Mg6VFeO8 (space group P4/mmm), neutral Mg vacancy (site 3 of 3), 32-atom cell, from the pure elements by BLYP (remark: doubtful: it includes the strain energy of another functional's geometry) -> defect formation energy 1.89 eV
WMo2S6 (space group Cm), neutral S vacancy (site 2 of 4), 36-atom cell, from the pure elements by rVV10 -> defect formation energy 2.98 eV
Zr3CoSi3 (space group C2/m), neutral Zr vacancy (10-fold site), 42-atom cell, from the pure elements by HSE (remark: doubtful: it includes the strain energy of another functional's geometry) -> defect formation energy 3.97 eV
MnRh3Zn4 (space group P4/mmm), neutral Mn vacancy, 32-atom cell, from the pure elements by GGA-PBEsol -> defect formation energy 0.33 eV
ScAlN2 (space group Pm), neutral N vacancy (site 5 of 8), 32-atom cell, from the pure elements by HSE (remark: doubtful: it includes the strain energy of another functional's geometry) -> defect formation energy 5.62 eV
Y2PdAg (space group P4/mmm), neutral Pd vacancy, 32-atom cell, from the pure elements by r2SCAN+SOC -> defect formation energy 2.24 eV
Mn5B3 (space group Fmmm), neutral B vacancy (9-fold site), 32-atom cell, Mn-rich by r2SCAN+rVV10 -> defect formation energy 1.44 eV
ZnV2O6 (space group Amm2), neutral O vacancy (2-fold site), 36-atom cell, from the pure elements by GGA-PBEsol (remark: doubtful) -> defect formation energy 4.54 eV